Simulation summary

DFT-r2SCAN gives thorium zirconium fluoride (ThZr₂F₁₂) [C2/m] a m_e* at 17° from a of 3.4 m_e, a b-axis electron effective mass of 3.6 m_e and an electron m* at 17° relative to the a–b plane normal of 4.1 m_e.
DFT-r2SCAN gives PtAuBi [F-43m] a nearest-neighbour bond length d(Pt–Au) of 2.80 Å and a nearest-neighbour bond length d(Pt–Bi) of 2.80 Å.
DFT-HSE06 gives SrMnPF [P4/nmm] a theoretical band gap of 1.9 eV.
DFT-r2SCAN gives the La-Au-Zn compound La₂AuZn₂ [C2/m] (remark: metallic, and in good metals electrons carry most of the heat) a Pugh ratio (K/G) of 2.93, a longitudinal speed of sound of 3.10 km/s, a transverse speed of sound of 1.50 km/s, a Debye sound velocity v_D of 1.69 km/s, a Debye characteristic temperature of 172 K and a minimum lattice thermal conductivity κ_min of 0.40 W/m-K.